With MACE-MPA-0 (machine-learned potential), we obtain for AuCuSn2 (P3m1) a formation energy per atom of -0.11 eV atom⁻¹.
With DFT (PBEsol), we obtain for cubic NiHgF3 (No. 221) a formation energy per atom of -1.20 eV atom⁻¹.